Calculated properties

According to r2SCAN+rVV10, Mo2SSeTe2 (space group No. 160) (+1.2% biaxial strain in the (0001) plane) (remark: without LO-TO splitting) has a top zone-centre optical mode of 405 1/cm.

At the PBEsol level, CsPbBiBr6 (space group No. 149) shows a bulk modulus of 9 GPa.

According to r²SCAN, Sr2Ca4TeSe5 (space group No. 5) has a volume per atom of 28.8 Å³/atom.

At the HSE06 level, TiNbO4 (space group Cmmm) (remark: doubtful: the run may have ended in a false, metastable or unconverged electronic or spin state) shows a formation energy of -2.88 eV/atom.